First-principles data

orthorhombic Mg2(SeO3)F2 (No. 62) by r2SCAN meta-GGA -> ΔE_f -2.58 eV/atom
cubic Cs2MnPdBr6 (No. 225) by r2SCAN+U+rVV10 -> ΔE_f -1.33 eV/atom
monoclinic Hf2GaAl (No. 11) by r2SCAN meta-GGA -> ΔE_f -0.50 eV/atom
cubic Sc2CoPt (No. 225) by r2SCAN meta-GGA -> ΔE_f -0.86 eV/atom
hexagonal YAu3 (No. 194) by r2SCAN meta-GGA -> ΔE_f -0.72 eV/atom
hexagonal CaLaNi2Sb2 (No. 194) by r2SCAN meta-GGA -> ΔE_f -0.85 eV/atom
tetragonal Mg3VRh4 (No. 123) by r2SCAN meta-GGA -> ΔE_f -0.50 eV/atom
monoclinic ZrSnSe3 (No. 12) by r2SCAN+rVV10 -> ΔE_f -1.05 eV/atom
MgMn2(PO4)2F2 (P1) by r2SCAN+U -> ΔE_f -2.57 eV/atom
tetragonal Mn3Co4Al (No. 139) by r2SCAN meta-GGA -> ΔE_f -0.23 eV/atom
tetragonal BaPtZnGe2 (No. 119) by r2SCAN meta-GGA -> ΔE_f -0.59 eV/atom
tetragonal Ba8AuAs5 (No. 82) by r2SCAN+rVV10 -> ΔE_f -1.32 eV/atom
orthorhombic Sr2Rh2Ge (No. 43) by r2SCAN meta-GGA -> ΔE_f -0.59 eV/atom
tetragonal Cu3AlS4 (No. 121) by r2SCAN meta-GGA -> ΔE_f -0.63 eV/atom
rhombohedral Sr3Rh7Si2 (No. 166) by r2SCAN meta-GGA -> ΔE_f -0.63 eV/atom
Sr3Bi2O (Pbam) by r2SCAN+rVV10 -> ΔE_f -1.63 eV/atom
TaPd6Cu3 (P21/m) by r2SCAN meta-GGA -> ΔE_f -0.24 eV/atom
monoclinic K2PbUSe4 (No. 10) by r2SCAN+rVV10 -> ΔE_f -1.38 eV/atom
tetragonal BaSrRh2N2 (No. 115) by r2SCAN meta-GGA -> ΔE_f -0.62 eV/atom
tetragonal CaAu2Ga6 (No. 123) by r2SCAN meta-GGA -> ΔE_f -0.23 eV/atom
orthorhombic N2H9InP2O8 (No. 43) by r2SCAN meta-GGA -> ΔE_f -1.40 eV/atom
monoclinic Cs4U3Si4O17 (No. 8) by r2SCAN+U -> ΔE_f -3.14 eV/atom
orthorhombic La2Co2SnC (No. 71) by r2SCAN meta-GGA -> ΔE_f -0.37 eV/atom
cubic Mn2WSi (No. 225) by r2SCAN meta-GGA -> ΔE_f -0.13 eV/atom
orthorhombic CoMnO4 (No. 26) by r2SCAN+U+rVV10 -> ΔE_f -1.28 eV/atom
monoclinic La6MgZn3 (No. 11) by r2SCAN meta-GGA -> ΔE_f -0.20 eV/atom
VMoP2 (P-3m1) by r2SCAN meta-GGA -> ΔE_f -0.79 eV/atom
monoclinic Nb2Se3 (No. 12) by r2SCAN+rVV10 -> ΔE_f -0.95 eV/atom
trigonal CaMgAg2Ga2 (No. 164) by r2SCAN meta-GGA -> ΔE_f -0.31 eV/atom
tetragonal NbMnRh14 (No. 123) by r2SCAN meta-GGA -> ΔE_f -0.18 eV/atom
hexagonal MgPdGa (No. 187) by r2SCAN meta-GGA -> ΔE_f -0.56 eV/atom
orthorhombic EuTl2Sn (No. 63) by r2SCAN meta-GGA -> ΔE_f -0.39 eV/atom